- AuTi, (100) surface slab, thickness ≈ 14 Å, Pt substituted for the outermost Au: vdW-DF (remark: doubtful) vacuum work function 3.82 eV
- tetragonal BaCuSn in P4/nmm, #129, (100) face, 11.7 Å slab: PBEsol vacuum work function 2.92 eV
- tetragonal AuGeZr₄ in P4/mcc, #124, (101) face, 6.3 Å slab: PBEsol vacuum work function 3.63 eV
- monoclinic Al₆CuRu₂ in C2/m, #12, (100) face, 16.7 Å slab: BLYP vacuum work function 3.58 eV
- IrO3 in R-3c, (11-20) surface, 4.8 Å film: HSE06 vacuum work function 7.29 eV
- SrCa2Ga2 in I4/mmm, (100) surface, 9.7 Å film: r²SCAN+SOC vacuum work function 2.62 eV
- tetragonal Au₄Ni in I4/m, #87, (110) face, 4.5 Å slab: AM05 vacuum work function 5.16 eV
- VMo3, (010) film, about 9 Å thick ({110} on the underlying cubic axes), with Ti for the outermost V: PBEsol vacuum work function 4.66 eV